DFT results

tetragonal Ni2Pt4ZrHf [I4/mmm, #139] | LAK (remark: doubtful: it includes the strain energy of another functional's geometry) | alloy formation enthalpy from the P4/mmm parent compounds HfPt2Ni and ZrPt2Ni 1.394 meV/atom